PBE predicts that ordered In0.5Ga0.5Te (space group R-3m, no. 166) has an average volume per atom of 29 Å³/atom.

LDA predicts that a nanosheet of TiRhCl6 (space group C2, no. 5) (2-layer slab) has a maximum atom-resolved spin moment of 0.389 Bohr magnetons.

PBEsol predicts that the (100) surface of BaFe2PAs (space group I4mm) (7.7 Å film) (remark: doubtful) has a work function of 3.9 eV.

HSE06@PBE gives the (10-10) facet of MgSn2Br6 (space group P-31m, no. 162) (18.2 Å thick layer) a calculated energy band gap of 2.6 eV.

WC predicts that B2 CuZn has a near-Fermi-level density of states (DOS, window half-width ≈ 0.4 eV) of 0.255 states/eV per atom.

PET-MAD-S 1.6 (machine-learned potential) gives MgAl (space group Fd-3m, no. 227) an E_form of 0.0 eV atom⁻¹.

PBEsol predicts that the (010) facet of TiSi2-type titanium digermanide (8.5 Å thick layer) has a surface energy γ of 1.6 J/m^2.

PBEsol gives Li4SiGeO6 (space group Cm) an average volume per atom of 10 Å³/atom.

PBE predicts that the (10-10) facet of SiC (carborundum) (space group P63/mmc, no. 194) (10.0 Å thick layer) has a surface energy γ of 3.0 J/m^2. In the lab, SiC (hexagonal, P63mc) shows a mean surface energy of 3 J/m².

PBE predicts that a nanosheet of Sb2Te3 (diantimony tritelluride) (-0.5% in-plane biaxial strain) has an EA of 4.0 eV.

HSE06@PBE predicts that the (110) surface of Lu2Si2O7 (space group C2/m) (15.8 Å film) has an ionization energy of 8.0 eV.

PBE predicts that B2 cobalt monoaluminide (space group Pm-3m, no. 221) has an E_form of -0.6 eV atom⁻¹. Measurements on it find a formation enthalpy of -108.4 kJ/mol (B2).

PET-MAD-S 1.6 (machine-learned potential) gives ordered W0.5Mo0.5N (space group P3m1, no. 156) an average volume per atom of 12 Å³/atom.

HSE06@PBE predicts that the (110) surface of Ga2Al2PN3 (space group Fmm2) (4.8 Å film) has an ionization energy of 5.3 eV.

LDA predicts that the (11-20) surface of VBGe2 (space group P3m1) (3.6 Å film) (remark: doubtful: it includes the strain energy of another functional's geometry) has a surface energy γ of 1.0 J/m^2.

HSE06@PBE gives the (11-20) surface of AlBN2 (space group P3m1) (5.7 Å film) a calculated energy band gap of 3.6 eV.